{"compound": "LaPd2Ge", "space_group": "Pnma, no. 62", "system": "(101) face", "method": "r2SCAN", "E_vac − EF [eV]": 2.89}
{"compound": "Zr5In4", "space_group": "I4/mmm, no. 139", "method": "r2SCAN", "E_f [eV per atom]": -0.33}
{"compound": "ScTi5C4N2", "space_group": "Pmmm, no. 47", "method": "r2SCAN", "E_f [eV per atom]": -1.27}
{"compound": "CaY2ZrS6", "space_group": "C2/m, no. 12", "method": "r²SCAN+rVV10", "total magnetic moment per atom [μB per atom]": 0.00}